Simulation summary

Crystal; Space group; System; Functional; Result
FeO6PbSr2; #14; -; r2SCAN+rVV10; magnetic moment per atom 0.00 μB per atom
Co4Li3MgO8; #166; element: Co; PBEsol+U+V; "average Hubbard interaction ⟨U⟩ by the linear-response (LR) method 8.02 eV; mean extended Hubbard parameter V for metal–ligand pairs (linear response) 0.95 eV; PBEsol+U+V d-orbital weight at the VBM 21 %"